PET-OMat-S (machine-learned potential) predicts that MgCdHg2Te4 (magnesium cadmium mercury telluride) in P3m1, no. 156 (remark: without LO-TO splitting) has a top optical phonon of 244 cm-1.
SevenNet-l3i5 (machine-learned potential) gives CP3Ta8 in P422, no. 89 (remark: without LO-TO splitting) a top optical phonon of 411 cm-1.
PBEsol predicts that CLiNO in R3m, no. 160 (remark: without LO-TO splitting) has a top optical phonon of 2288 cm-1.
PET-OMAD-S (machine-learned potential) predicts that SrPb2Se3 (strontium lead selenide) in Immm, no. 71 (remark: without LO-TO splitting) has a top optical phonon of 151 cm-1.